First-principles data

Calculations on triclinic ordered RbTe0.5Se0.5S2 (P1) (under uniaxial strain of +2.4% in the [001] direction) with r2SCAN+D3(BJ)-ATM yield a calculated band-gap energy of 1.48 eV. Calculations on Zr$_{6}$GeSb$_{2}$ (P$\bar{6}$2m) (P$\bar{6}$2m atomic arrangement with 42% mixed pairs) with r2SCAN-L yield a calculated band-gap energy of 0.00 eV.